First-principles data

Mn4IrPdNi2 [Cmmm], at 10 GPa by SCAN+rVV10 => density of states within about 0.2 eV of the Fermi level 0.874 states/eV per atom, spin polarisation near the Fermi level 18.05 %, largest spin moment on one atom 3.213 μB
RhPt5 [P4/mmm] by r²SCAN-L => density of states within about 0.2 eV of the Fermi level 1.835 states/eV per atom